DFT results

r2SCAN-D4//ωB97X-D3(BJ) predicts that the reaction RhH₃(g) → RhH₂(g) + H(g) (remark: not checked against measurements) has a bond dissociation energy D_0 of 2.92 eV. ωB97M-V//ωB97X-D3(BJ) gives the loss of OH from SO₂(OH) to give SO₂ in the gas phase (remark: not checked against measurements) a bond dissociation energy D_0 of 1.11 eV. CCSD(T)//ωB97X-D3(BJ) predicts that the gas-phase dissociation SnMeF → SnF + CH3 (remark: not checked against measurements) has a bond dissociation energy D_0 of 2.42 eV. ωB97M-V//ωB97X-D3(BJ) predicts that the gas-phase dissociation RuI → Ru + I (remark: not checked against measurements; includes a large, rough spin-orbit shift; an atom's spin-orbit lowering may be too small) has a bond dissociation energy D_0 of 2.72 eV. ωB97M-V//ωB97X-D3(BJ) gives the reaction AlBr₂I(g) → AlBrI(g) + Br(g) (remark: not checked against measurements) a bond dissociation energy D_0 of 4.13 eV. r2SCAN-D4//ωB97X-D3(BJ) gives the gas-phase dissociation ZrOI2 → ZrI2 + O (remark: not checked against measurements) a bond dissociation energy D_0 of 7.61 eV. PBE0-D3(BJ)//ωB97X-D3(BJ) gives the gas-phase dissociation InMe(OH2) → In(OH2) + CH3 (remark: not checked against measurements) a bond dissociation energy D_0 of 2.23 eV. CCSD(T)//ωB97X-D3(BJ) predicts that the loss of O₂CH from Al(O₂CH)₂ to give Al(O₂CH) in the gas phase (remark: not checked against measurements) has a bond dissociation energy D_0 of 3.98 eV. ωB97M-V//ωB97X-D3(BJ) predicts that the gas-phase dissociation TaO2(OH) → TaO2 + OH (remark: not checked against measurements) has a bond dissociation energy D_0 of 5.02 eV. ωB97M-V//ωB97X-D3(BJ) predicts that the gas-phase dissociation HfMe2 → HfMe + CH3 (remark: not checked against measurements; the spin-orbit correction may lower a closed shell slightly too much) has a bond dissociation energy D_0 of 3.03 eV. B2GP-PLYP-D3(BJ)//ωB97X-D3(BJ) gives symmetric cleavage of the isolated [InCl₃]2 dimer into two neutral InCl₃ units (remark: not checked against measurements) a bond dissociation energy D_0 of 1.43 eV. ωB97M-V//ωB97X-D3(BJ) predicts that the gas-phase dissociation Al(NMe2) → Al + NMe2 (remark: not checked against measurements) has a bond dissociation energy D_0 of 3.80 eV. B2GP-PLYP-D3(BJ)//ωB97X-D3(BJ) predicts that the reaction BH₂(CF₃)(g) → BH(CF₃)(g) + H(g) (remark: not checked against measurements) has a bond dissociation energy D_0 of 4.49 eV. CCSD(T)//ωB97X-D3(BJ) gives the reaction ScI₂(g) → ScI(g) + I(g) (remark: not checked against measurements; a ground state's spin is unsure) a bond dissociation energy D_0 of 3.64 eV. B2GP-PLYP-D3(BJ)//ωB97X-D3(BJ) predicts that the gas-phase dissociation SeH(SiMe3) → SeH + SiMe3 (remark: not checked against measurements) has a bond dissociation energy D_0 of 3.51 eV. PBE0-D3(BJ)//ωB97X-D3(BJ) gives the gas-phase dissociation RuHF2 → RuF2 + H (remark: not checked against measurements) a bond dissociation energy D_0 of 2.27 eV.